We ran PBEsol+U on the (100) surface plane of Cs<sub>2</sub>UO<sub>4</sub> in I4/mmm, #139 (d<sub>slab</sub> = 8.7 Å) and found that its surface energy per unit area is 0.5 J m⁻².
We ran PBEsol on a neutral S-site vacancy in NiCr<sub>2</sub>S<sub>4</sub> in Fd-3m, #227 (28-atom simulation cell, with respect to the elemental phases) (remark: doubtful) and found that its ΔE<sub>f</sub> is 3.0 eV.